{"formula": "sodium silver chloride NaAg₃Cl₄", "sg": "#221", "xc": "PBE+D3(BJ)", "energy of mixing from AgCl and NaCl in the Fm-3m structure [meV/atom]": 0.674}